Pt4S3SeTe4 in P3m1
functional: rev-vdW-DF2
formation energy per atom: -0.02 eV atom⁻¹

InAl2N2Sb in P3m1
functional: r2SCAN+rVV10
formation energy per atom: -0.30 eV atom⁻¹

Sc2InGaO6 in R3, ordered R3 structure with 67% unlike-atom pairs
functional: TPSS
CBM effective mass: 0.42 m0

Ge3TeSSe4 in P3m1, at the lattice parameters of Pt3TeSSe4
functional: HSE06+D3(BJ)
calculated electronic band gap: 0.00 eV